First-principles data

Pd2Au6Bi [C2/m]
functional: DFT-r2SCAN
absolute value of the nuclear quadrupole coupling constant of bismuth: 360 MHz
maximum bismuth nuclear quadrupole resonance (NQR) frequency: 59.6 MHz

Ca6N2Te3 [R-3c]
functional: r²SCAN+rVV10 shifted to the HSE06 gap
refractive index n (λ → ∞): 2.43
optical dielectric constant: 5.93
index of refraction at 589 nm: 2.62
birefringence Δn at long wavelengths: 0.065
birefringence at 589 nm: 0.090
Abbe no.: 9.8